Calculated properties

compound & space group & system & theory & remark & result & experiment \\
\hline
CsCaSbCl6 & P312 & - & LDA & doubtful & harmonic average of the effective mass of holes over crystal directions 6.159 m0 & - \\
BaAs$_2$O$_6$ & C2/c & +0.75% [001] uniaxial strain & r2SCAN & doubtful & harmonic average of the effective mass of holes over crystal directions 2.047 m0 & - \\
AgCNS & C2/c & [100], [010] shear strain component = +6.75% & PBEsol & doubtful: it relaxed to a cell whose proportions differ from the given one's by over 8% & harmonic average of the effective mass of holes over crystal directions 1.076 m0; strain energy E$_s$ 4.122 meV per atom; σ$_{shear}$ 1.125 GPa & - \\
Sr$_2$SnI$_6$ & R-3m & - & HLE17 & - & harmonic average of the effective mass of holes over crystal directions 2.450 m0 & - \\
Zr$_3$PtS$_8$ & P-3m1 & - & TASK & - & harmonic average of the effective mass of holes over crystal directions 1.837 m0 & - \\
Cs4Sr2Cl4IBr3 & Amm2 & - & r2SCAN & doubtful & harmonic average of the effective mass of holes over crystal directions 2.264 m0 & - \\
In$_4$Al$_3$P$_6$As & R3m & - & PBEsol & - & harmonic average of the effective mass of holes over crystal directions 0.240 m0 & - \\
K$_4$HgP$_2$ & R-3m & ε$_{biax}$ = +1% in the (11-20) plane & PBEsol & doubtful & harmonic average of the effective mass of holes over crystal directions 2.264 m0 & - \\
zinc blende beryllium selenide & - & - & LDA & - & harmonic average of the effective mass of holes over crystal directions 0.340 m0 & - \\
PbZnTe$_2$ & I-42d & - & PBEsol & - & harmonic average of the effective mass of holes over crystal directions 0.575 m0 & - \\
wurtzite CdS & P63mc & - & PBEsol & - & harmonic average of the effective mass of holes over crystal directions 0.325 m0 & hole mass 0.8 m_e (300 K) \\
MgCdZnTe$_3$ & P6$_3$mc & - & GLLB-SC & - & harmonic average of the effective mass of holes over crystal directions 0.330 m0 & - \\
LaFBr$_2$ & R3m & - & vdW-DF-cx & - & harmonic average of the effective mass of holes over crystal directions 0.885 m0 & - \\
Tl$_4$SiGeS$_{10}$ & P1 & - & PBEsol & doubtful & harmonic average of the effective mass of holes over crystal directions 0.553 m0 & - \\
C5H7Br2N5 & Pnma & - & sX-LDA & doubtful & harmonic average of the effective mass of holes over crystal directions 2.148 m0 & - \\
C$_4$H$_8$N$_3$O$_4$As & P1 & external pressure of 1 GPa & rev-vdW-DF2 & doubtful & harmonic average of the effective mass of holes over crystal directions 4.323 m0 & - \\